Calculations on the second intermediate in the aqueous cleavage of the Si-Si bond of SiH2(SiH3)-SiH3 (a cluster model of silicon) by OH⁻ (6 further explicit waters, etchant at 1 mol/L, associative path; at this point: with the bond broken and a new group on the center) with ωB97M-V/SMD//B3LYP-D4 yield a net atomic charge of the silicon centre from intrinsic atomic orbitals of 0.84 e, an intrinsic atomic orbital (IAO) charge of the departing silicon of -0.21 e and a WBI of the newly formed Si–O bond of 0.75.
With rev-vdW-DF2 on r2SCAN+rVV10 geometries, we obtain for the reaction Si-C + H2S → Si-SH + H-C of one molecule with one Si-C bond in a-SiC:H with 42 at.% H (modeled as Si40C44H60) (at a representative 1.88 Å Si–C bond, with the attacked Si coordinated by 4 C, and the leaving C by 2 H and 2 Si at 107°, 108° and 111° to that bond) (remark: the same calculation in r2SCAN+rVV10 missed its lab check on reaction energies; the glass is a bond-switching model) a reaction energy ΔE referenced to the isolated molecule and the bare glass, negative if favorable of 1.62 eV.
Calculations on the elementary step WO(OH)Cl2* + H* → WOCl2* + H2O* on W(110) with harmonic transition-state theory on optB88-vdW//rev-vdW-DF2 (remark: the same calculation in rev-vdW-DF2 missed its lab check on barriers; the path's real top is probably higher; only an estimate, as no saddle converged; further bonds break past the saddle) yield a log10 k_fwd (s⁻¹ per site, unit coverages) at 200 °C of -1.7, a log10 k_fwd (s⁻¹ per site, unit coverages) at 300 °C of 0.7, a log10 k_fwd (s⁻¹ per site, unit coverages) at 400 °C of 2.5 and a log10 of the reverse rate constant in s⁻¹ at 300 °C, per site at unit coverages of 11.6.
Calculations on an O atom (neighbours In at 2.11 Å (which has 4 O), In at 2.15 Å (6 O), In at 2.18 Å (5 O), In at 2.38 Å (6 O)) in amorphous oxide of In and Zn in the atomic ratio 5:1 (quenched structure 1, no defects, broadening of 1 eV, energy axis shifted so the ZnO peak matches experiment) with LAK with a full core hole on r2SCAN geometries (remark: such values missed their lab check; a learned potential made the glass) yield a leading-edge position of the O K-edge XAS at σ_abs = 0.25 Mb of 531.85 eV, a spectral centroid Ec of the oxygen K-edge absorption in the range 528 to 548 eV of 538.33 eV, an energy of the 1st of 2 peaks in the oxygen K-edge X-ray absorption spectrum of 534.1 eV and a hν at the 2nd of 2 O K-edge absorption maxima of 536.4 eV.
Calculations on a 5-layer stack of H-MoTe2 in AbA CaC BcB CaC AbA stacking (stacking written from the bottom layer up, anion sites capitalized) with rev-vdW-DF2 with spin-orbit coupling (remark: not checked against measurements) yield an average electrostatic potential at the atoms of layer 2 relative to those of layer 1 (layers numbered from the bottom) of 65.3 mV, an average electrostatic potential at the atoms of layer 3 relative to those of layer 2 (layers numbered from the bottom) of 56.2 mV, an average electrostatic potential at the atoms of layer 4 relative to those of layer 3 (layers numbered from the bottom) of -56.2 mV and an average electrostatic potential at the atoms of layer 5 relative to those of layer 4 (layers numbered from the bottom) of -65.3 mV.
With r2SCAN+rVV10, we obtain for Mn-doped zinc-blende ZnO (8.33% of cations replaced) (σ = 0, single SQS configuration, Zn44Mn4O48) (remark: not checked against measurements) an a-axis length of 4.554 Å.
Calculations on a Zn atom (bonded to 4 O at 1.97 to 2.12 Å) in amorphous oxide of In and Zn in the atomic ratio 2:1 (defect-free, melt-quenched sample 8) with HSE06 on r2SCAN geometries (remark: such values missed their lab check; a learned potential made the glass) yield a ⁶⁷Zn quadrupole coupling constant (C_Q) of 10.6 MHz.
With DFT (r2SCAN), we obtain for an O atom (neighbours Ga at 1.86 Å (which has 4 O), Zn at 1.92 Å (4 O), Zn at 2.05 Å (5 O); 2.64 Å from the defect) at an O vacancy with one H 2.7 Å away (charge -1; as H on metal; the missing O was bonded to 1 In, 1 Ga and 1 Zn; the metals nearest to the vacant site are Zn at 1.8 Å, In at 1.8 Å, In at 2.8 Å, In at 2.9 Å and Ga at 3.1 Å) in a-InGaZnO (In:Ga:Zn = 4:2:3) (remark: not checked against measurements; a learned potential made the glass; metals trap two of the electrons, and in HSE06 such forms are almost never as stable as charge +1; without the cell's charged background, about 0.2 eV higher per unit of positive charge; with the core hole its sign may differ) an O 1s binding energy shift without final-state effects, relative to the O average in the defect-free film of -0.42 eV and a defect-induced initial-state shift in the O 1s binding energy of the same atom of -0.66 eV.
Calculations on a Ga atom (bonded to 6 O at 1.92 to 2.16 Å) in a-InGaZnO (In:Ga:Zn = 1:2:1) (defect-free, melt-quenched sample 8) with HSE06 on r2SCAN geometries (remark: such values missed their lab check; a learned potential made the glass) yield a ⁷¹Ga C_Q of -8.8 MHz.
Calculations on a C atom (bonded to 3 H and N; one of 6 alike) of intact adsorbed HfCp(NMe2)3 on pristine molybdenum (110) substrate (0.89 nm⁻² coverage) with RPBE ΔSCF on r2SCAN+rVV10 geometries (remark: not checked against measurements; partly dissociated, with a bond stretched by over 18%; the hole is probably overscreened in this small cell; a charge-transfer final state, so the main line may lie higher) yield an EB(C 1s) + Φ(adsorbate-free surface) − EB(C 1s, C bonded to 3 H and N in gas-phase HfCp(NMe2)3) of -0.13 eV.
Calculations on V on Nb's site in amorphous Ni60Nb40 (mean over sites) with RPBE on r2SCAN geometries (remark: the same calculation in r2SCAN missed its lab check; a learned potential made the glass; only 2 sites gave a value; sites were chosen for an easy hop of the host's atom) yield a relative activation energy for vacancy hopping vs Nb (barrier difference less binding) of 0.04 eV.
With BEEF-vdW on rev-vdW-DF2 geometries, we obtain for an ordered monolayer of the carboxylic acid C7H6O2 (R-COOH → RCOO* + H*, R = phenyl, H* on a surface anion) on adsorbate-free α-Al2O3(1-102) (2-molecule cell, 2.74 molecules/nm²) (remark: not checked against measurements) a grafting energy per molecule from the vapour onto the ungrafted surface (favourable when negative) of -2.78 eV.
With r2SCAN+rVV10, we obtain for an O atom (bonded to C and Si, and to Cu of the surface; one of 2 alike) of intact adsorbed SiMe(OMe)3 on bare Cu(111) (coverage 1.14 per nm²) a r(O-C) of 1.44 Å, a r(O-Si) of 1.65 Å, an O(adsorbate)-Cu(surface) bond distance of 2.25 Å and a height above the topmost non-hydrogen atom of the adsorbate-free surface of 2.3 Å.
Calculations on layered hexagonal (held flat) GaN with Zn on 25% of the cation sites and Ge on 25% of the cation sites (stress-free, one quasi-random Ga24Zn12Ge12N48 cell) with r2SCAN+rVV10 yield a Bader charge of Ga (average) of 1.70 e, a Bader charge of Zn (average) of 1.15 e, a Bader charge of Ge (average) of 2.08 e and a Bader charge of N (average) of -1.66 e.
Calculations on a Cl atom (bonded to Al of the surface) of the adsorbed product of the step AlCl3 → AlCl2* + Cl* on pristine aluminum (111) substrate (0.91 nm⁻² coverage) with r2SCAN on r2SCAN+rVV10 geometries (remark: the product may have lower forms) yield an atoms-in-molecules (AIM) charge on Cl in the ground state of -0.82 e, a q_Bader(Cl) with the core hole (hole charge included) of -0.10 e and an adsorbate Bader electron gain in the core-hole state (overstates charge transfer) of 0.40.
With rev-vdW-DF2, we obtain for the band of the C-H stretch of CH bonded to two C and Pt (2 modes per cell) at the reacting site after the step Pt(MeCp)Me3 → C9H15Pt* + H* (Pt(MeCp)Me3 dissociates at a C-H bond of the ring's methyl) on pristine Ir(111) slab (A_cell = 1.0 nm²) (remark: not checked against measurements; the product may have lower forms) a surface-normal component of the infrared intensity per cell of 0.1 km/mol.
With r2SCAN on HSE06 geometries, we obtain for a pair made of a C-on-Si antisite and a C-on-Si antisite in 4H-silicon carbide (4H polytype, charge +1, spin 1/2, on the quasi-cubic site of Si and the quasi-cubic site of Si, about C1 symmetry, nucleus: Si with 4 C at 1.86 to 1.91 Å, 1.91 Å from the atom with the most spin) a local spin population from Voronoi analysis of 0.010 electrons.
Calculations on an In atom (bonded to 4 O and 1 H; to 5 O without the defect; 1.80 Å from the defect) at interstitial H (charge -1; as H on metal; nearest metals Ga at 1.7 Å, In at 1.8 Å, Ga at 2.3 Å, In at 2.8 Å and Ga at 3.6 Å) in amorphous oxide of In and Ga in the atomic ratio 1:5 with DFT (r2SCAN) (remark: not checked against measurements; a learned potential made the glass; usually not the lowest form at this charge; without the cell's charged background, about 0.2 eV higher per unit of positive charge; with the core hole its sign may differ) yield an In 1s binding energy shift without final-state effects, relative to the In average in the defect-free film of -0.01 eV and a defect-induced initial-state shift in the In 1s binding energy of the same atom of 0.08 eV.
Calculations on the band of the Si-O stretch of O bonded to Hf and Si (one mode per cell) at the reacting site after the step O-H* + Si(nPr)Cl3 → O-Si(nPr)Cl2* + HCl on hydroxylated m-HfO2(-111) surface (OH coverage: 2.3 nm⁻² terminal, 2.3 nm⁻² bridging) (A_cell = 1.3 nm²) with DFT (PBEsol) (remark: not checked against measurements; the product may have lower forms; rough, from few k-points) yield an in-plane IR intensity per cell (x + y) of 150 km/mol.
With ωB97M-V/SMD//B3LYP-D4 with no outer waters, we obtain for the reaction of aqueous Ag(C3H4N2)(OH) with C3H3N2⁻ to form Ag(C3H3N2)2⁻ and H2O (ligand, in any protonation state: imidazole) (remark: this method missed its lab check; the method's mean absolute error on like measurements is 9.3 log units) a base-10 logarithm of the binding constant K at 25 °C of 8.5 and a standard molar Gibbs energy of reaction at 25 °C of -48.6 kJ/mol.
With B3LYP-D4/C-PCM, we obtain for the first transition state in the aqueous oxidation of the Si-As bond of SiF3-AsH2 (a cluster model of arsenic-doped silicon) by peracetic acid (3 further explicit waters, etchant at 1 mol/L, multistep oxidation; at this point: Si-O forms and H transfer) a d(Si–As) for the bond to the leaving group of 2.355 Å, an absolute value of the imaginary frequency of 244 cm⁻¹, a silicon–oxygen separation along the forming bond of 2.088 Å and an angle between the forming bond and the leaving-group bond of 87 deg.
With PBE0-D3(BJ)/SMD//B3LYP-D4, we obtain for the aqueous YF2(H2O)-OY(OH)2(H2O) + H2O2 reaction (Y–O cleaved, etchant O–O bond preserved, Y2O3 cluster model) (3 extra explicit H2O, [etchant] = 1 M, incoming ligand coordinates to the metal first) (remark: this method missed its lab check; includes the metal's uptake of water; the metal may hold too few waters; forms with a further bridge, which can be much lower, were left out) a product-complex free energy at 25 °C, referenced to the free reactants of -62.9 kJ/mol.
With DD-PBE0 on HSE06 geometries, we obtain for a Co-on-In substitution in bixbyite indium(III) oxide (charge -1, spin 3/2, on the In site with 6 O at a mean 2.19 Å, about C2 symmetry, nucleus: In with 6 O at 2.15 to 2.21 Å, 3.33 Å from the atom with the most spin, mean of 2 alike) (remark: the isotropic part lacks core polarization) an A_iso(¹¹⁵In) of -7.00 MHz and an anisotropic ¹¹⁵In hyperfine interaction constant b (A∥ = a + 2b) of 0.32 MHz.
Calculations on 90° Shockley partial dislocation with an Al interstitial in Si (silicon) [Fd-3m] (Burgers vector 1/6⟨112⟩, line along ⟨110⟩, glide plane (111), core structure: glide set, with the single-period reconstruction, one defect per 15.4 Å of line) with dielectric-dependent r2SCAN hybrid on r2SCAN geometries (remark: the same calculation in r2SCAN missed its lab check; the clean core has a lower form, which was corrected for) yield an Eb to the dislocation (q = +1, Eb > 0 attractive) of 0.95 eV.
With r2SCAN on r2SCAN+rVV10 geometries, we obtain for an N atom (in C8H20N2OTa; bonded to 2 C and Ta) of the adsorbed product of the step O-Ta(NtBu)(NEt2)2* + H2O → O-Ta(NtBu)(NEt2)(OH)* + HNEt2 (earlier: Ta(NtBu)(NEt2)3 binds at O-H and loses NEt2 as HNEt2) on a-InGaZnO4 functionalized with OH at 6.9 groups/nm² (0.86 nm⁻² coverage) (remark: one small patch, and a learned potential made the glass; the surface is metastable, as it has a lower form; the product may have lower forms) an atoms-in-molecules (AIM) charge on N in the ground state of -1.23 e, a q_Bader(N) with the core hole (hole charge included) of -1.17 e and an adsorbate Bader electron gain in the core-hole state (overstates charge transfer) of 0.20.
Calculations on F on O's site in amorphous In-Zn oxide (In:Zn = 1:2) (at an O site originally bonded to Zn at 1.96 Å, Zn at 2.03 Å, In at 2.06 Å, In at 2.46 Å) with HSE06 (relaxed in HSE06) (remark: a learned potential made the glass; not checked against measurements; one site in one model; one of its charges may have a lower form) yield a (1+/1-) defect level below the bottom of the conduction band of -0.88 eV.
With DD-r2SCAN, we obtain for a pair made of the O vacancy and a N-on-O substitution in β-gallium(III) oxide [C2/m] (on O bonded to 3 Ga at 1.91 Å on average and O bonded to 4 Ga at 2.01 Å on average, magnetization 1 μB per cell at charge 0 and 0 μB per cell at charge -1, not the lowest-energy form at charge -1) (remark: one charge is never the lowest (negative U)) a (0/1-) defect level above the top of the valence band of 4.17 eV and a (0/1-) defect level below the bottom of the conduction band of 1.37 eV.
With r2SCAN+rVV10 on r2SCAN geometries, we obtain for an additional chromium atom in the amorphous InGaZnO4 matrix (q = +3 e, averaged over the simulation cells) (remark: not checked against measurements; a learned potential made the glass) a migration barrier over 10 Å from the lowest-energy site of 3.31 eV.
With PBE0-D3(BJ)//ωB97X-D3(BJ), we obtain for gaseous In(NH2)(NHtBu)2 (name: amidobis(tert-butylamido)indium) (remark: not checked against measurements) a vertical ionization potential of 7.47 eV, an adiabatic IE of 7.12 eV, an electron affinity (adiabatic) of 0.63 eV and a vertical detachment energy of the anion of 1.48 eV.
With rev-vdW-DF2, we obtain for Al(C2H5)3_ad on the Al3Sc(111) facet terminated by both Al and Sc and already bearing I adatoms at an areal density of 5.2 nm⁻² (lateral cell area: 1.16 nm²) a Bader net charge Q_ads of -0.07 e, an adsorbate-induced work function change of 0.38 eV and a harmonic ν_max of the adsorbate of 2972 cm⁻¹.
Calculations on an ordered monolayer of the amine C10H6F17N (R-NH2 → RNH2*, R = 1H,1H,2H,2H-perfluorodecyl) on clean MgO(100) surface (2-molecule cell, 3.25 molecules/nm²) with r2SCAN+rVV10 on rev-vdW-DF2 geometries (remark: this kind of calculation missed its lab check; such changes were mostly too negative) yield a coating-induced vacuum level shift without band bending of -0.80 eV.
Calculations on Sc adatom on a free-standing 1T-TiS2 monolayer containing a single top-layer S vacancy (adsorbed state for incidence from below) with r2SCAN+rVV10 (remark: the spin state depends on the k-mesh) yield a Hirshfeld magnetic moment of Sc of 0.06 Bohr magnetons and a total spin moment of the cell of 4.99 Bohr magnetons.